crystal & symmetry & theory & result \\
\hline
(010)-oriented Ag₂ZnSnTeS₃ surface & Cm & r2SCAN+rVV10 & surface energy γ 0.55 J m-2 \\
Ca$_{2}$LaN$_{2}$ & P-3m1 & vdW-DF-cx & crystal density 3.80 g/cm3; energy above the convex hull of competing phases 19 meV atom⁻¹; D(E$_{F}$) 0.19 per eV per atom \\